DFT results

compound  symmetry  theory  result
Ag2GaSe3  Cc  r2SCAN+rVV10  EFG tensor eigenvalue Vzz for Ga -2.43 ×10²¹ V/m²; asymmetry parameter η of the Ga EFG tensor 0.82; size of the Ga NMR quadrupolar coupling CQ 10.0 MHz; highest NQR transition frequency for Ga 5.56 MHz
C11H11ClFeSi  Cc  r2SCAN+rVV10  EFG tensor eigenvalue Vzz for Fe 9.72 ×10²¹ V/m²; asymmetry parameter η of the Fe EFG tensor 0.16; EFG tensor eigenvalue Vzz for Si 6.70 ×10²¹ V/m²; asymmetry parameter η of the Si EFG tensor 0.62; EFG tensor eigenvalue Vzz for Cl 17.4 ×10²¹ V/m²; asymmetry parameter η of the Cl EFG tensor 0.03
Ca2SnO4 (dicalcium stannate)  P42/ncm  r2SCAN meta-GGA  EFG tensor eigenvalue Vzz for Ca 2.40 ×10²¹ V/m²; asymmetry parameter η of the Ca EFG tensor 0.53; size of the Ca NMR quadrupolar coupling CQ 2.37 MHz; highest NQR transition frequency for Ca 0.493 MHz; EFG tensor eigenvalue Vzz for Sn -8.64 ×10²¹ V/m²; asymmetry parameter η of the Sn EFG tensor 0.52
Zr4TiAl3 intermetallic  Pmma  r2SCAN meta-GGA  EFG tensor eigenvalue Vzz for Ti -0.52 ×10²¹ V/m²; asymmetry parameter η of the Ti EFG tensor 0.36; size of the Ti NMR quadrupolar coupling CQ 3.09 MHz; highest NQR transition frequency for Ti 0.653 MHz
Rb2(N3)Br  P4/mbm  r2SCAN+rVV10  EFG tensor eigenvalue Vzz for Rb 0.36 ×10²¹ V/m²; asymmetry parameter η of the Rb EFG tensor 0.00; size of the Rb NMR quadrupolar coupling CQ 1.16 MHz; highest NQR transition frequency for Rb 0.579 MHz; EFG tensor eigenvalue Vzz for Br 0.28 ×10²¹ V/m²; asymmetry parameter η of the Br EFG tensor 0.95
CsNa2BSe3  Pmmn  r2SCAN+rVV10  EFG tensor eigenvalue Vzz for Cs -8.80 ×10²¹ V/m²; asymmetry parameter η of the Cs EFG tensor 0.22; size of the Cs NMR quadrupolar coupling CQ 0.730 MHz; highest NQR transition frequency for Cs 0.156 MHz; EFG tensor eigenvalue Vzz for Na 0.66 ×10²¹ V/m²; asymmetry parameter η of the Na EFG tensor 0.09
YAgF4 (yttrium silver fluoride)  Pnma  r2SCAN meta-GGA  EFG tensor eigenvalue Vzz for Ag 2.45 ×10²¹ V/m²; asymmetry parameter η of the Ag EFG tensor 0.61; EFG tensor eigenvalue Vzz for Y 2.42 ×10²¹ V/m²; asymmetry parameter η of the Y EFG tensor 0.37
Rb3PbF7  Cm  r2SCAN meta-GGA  EFG tensor eigenvalue Vzz for Pb 7.40 ×10²¹ V/m²; asymmetry parameter η of the Pb EFG tensor 0.61
C2H14F4N2O2V  P-1  r2SCAN+U+rVV10  EFG tensor eigenvalue Vzz for V 3.52 ×10²¹ V/m²; asymmetry parameter η of the V EFG tensor 0.06; size of the V NMR quadrupolar coupling CQ 4.42 MHz; highest NQR transition frequency for V 0.947 MHz
ordered Zr0.25Ti0.75As  P3m1  r2SCAN meta-GGA  EFG tensor eigenvalue Vzz for Zr -2.57 ×10²¹ V/m²; asymmetry parameter η of the Zr EFG tensor 0.00; size of the Zr NMR quadrupolar coupling CQ 11.0 MHz; highest NQR transition frequency for Zr 3.29 MHz
Ba2SrAu3  P-3m1  r2SCAN meta-GGA  EFG tensor eigenvalue Vzz for Sr -0.22 ×10²¹ V/m²; asymmetry parameter η of the Sr EFG tensor 0.00; size of the Sr NMR quadrupolar coupling CQ 1.61 MHz; highest NQR transition frequency for Sr 0.268 MHz
CoAu6Zn12  R-3m  r2SCAN meta-GGA  EFG tensor eigenvalue Vzz for Co -2.29 ×10²¹ V/m²; asymmetry parameter η of the Co EFG tensor 0.00; size of the Co NMR quadrupolar coupling CQ 23.2 MHz; highest NQR transition frequency for Co 4.98 MHz